DFT results

crystal & space group & system & method & result \\
\hline
tetragonal Ni1 Ru1 & No. 123 & - & WC & softest optical mode frequency at q = 0 (negative if unstable) 183.1 cm-1 \\
trigonal Ga2 In2 S1 Se3 & No. 156 & +2.4% biaxial strain in the (0001) plane & PBE+D3(BJ) & calculated minimum direct band gap 0.296 eV \\
strontiofluorite (SrF$_2$) & - & +1% biaxial strain in the (110) plane & DFT (PBE) & strain-induced change in total energy 1.166 meV atom⁻¹; average in-plane stress (σ$_{xx}$ + σ$_{yy}$)/2 (tensile > 0) 1.117 GPa \\
Sc2PBr & P4/mmm & at 8 GPa & DFT (PBEsol) & mean density of states in a window of roughly ±0.2 eV centred on E$_F$ 1.094 states/eV per atom; average band velocity magnitude at E$_F$ 2.928 10⁵ m/s \\